We ran DFT-r2SCAN on Ge4MoTi [No. 65] and found that its calculated electronic band gap is 0.00 eV.
We ran HISS on SiYZn [No. 109] (using the LaZnSi cell parameters) and found that its calculated electronic band gap is 0.00 eV.
We ran DFT-PBEsol on As2CdSn2 [No. 166] ([11-20]–[1-100] shear strain: +4.5%) and found that its calculated electronic band gap is 0.00 eV.
We ran DFT-r2SCAN on AlIn3Ge2S2 [C2] (on the lattice of AlIn3Si2S2) and found that its calculated electronic band gap is 0.87 eV.
When CuSr2 [No. 58] is calculated with MS-PBEl, the calculated electronic band gap is 0.00 eV.
We ran HISS on AsSb3Se4Te2 [No. 6] and found that its calculated electronic band gap is 0.64 eV.
We ran rev-vdW-DF2 on AuPdSi2Sr [No. 119] ([110] axis strained uniaxially by +1.2%) and found that its calculated electronic band gap is 0.00 eV.
We ran DFT-HSE06 on Co4FeGa3 [No. 123] and found that its calculated electronic band gap is 0.00 eV.
We ran DFT-HSE06 on Hg3PbS4 [No. 215] and found that its calculated electronic band gap is 1.19 eV.
When Al3As4GaIn2P2 [No. 8] (4 GPa) is calculated with evGW@r2SCAN, the calculated electronic band gap is 1.53 eV.
When Al2GaP2Sb [No. 119] ([001] axis strained uniaxially by -3.6%) is calculated with DFT-PBEsol, the calculated electronic band gap is 0.80 eV.
We ran sX-LDA on Ba4RhAsBr2 [P2/m] and found that its calculated electronic band gap is 0.82 eV.
When ScAl2N3 [Immm] is calculated with r2SCANh, the calculated electronic band gap is 2.51 eV.
We ran DFT-HSE06 on Cs2F2H4K3Na [No. 5] ((001) plane strained biaxially by +1.5%, remaining dimensions unchanged) and found that its calculated electronic band gap is 4.15 eV.
When Li2NNa [No. 119] is calculated with DFT-HSE06, the calculated electronic band gap is 0.83 eV.
We ran DFT-PBEsol on BaN3Ta [No. 63] and found that its calculated electronic band gap is 0.00 eV.
When GeSi [No. 166] (biaxially strained by +3% in the (11-20) plane) is calculated with DFT (LDA), the calculated electronic band gap is 0.00 eV. Experimentally, Si0.5Ge0.5 (alloy, amorphous) has an optical gap of 1.45 eV (film, hydrogenated a-Si,Ge:H, about 50 at.% Ge, glow discharge, Tauc plot).
When CaPbHf2O6 [Imm2] (+3% biaxial strain in the (100) plane) is calculated with B1WC, the calculated electronic band gap is 4.29 eV.
We ran HSEsol on W2MoCr [Fm-3m] and found that its calculated electronic band gap is 0.00 eV.
We ran DFT-HSE06 on Br4K2RbTl [No. 10] (biaxially strained by +1.2% in the (001) plane) and found that its calculated electronic band gap is 4.66 eV.
We ran AM05 on Au2BaP4 [No. 139] and found that its calculated electronic band gap is 0.00 eV.
When thallium bismuth telluride (TlBiTe2) [No. 160] is calculated with GW (G0W0 from HSE06), the calculated electronic band gap is 1.07 eV.
When S4SeZn5 [No. 44] is calculated with DFT-PBEsol, the calculated electronic band gap is 1.76 eV.
We ran AM05 on Sc3P2Se [Immm] and found that its calculated electronic band gap is 0.00 eV.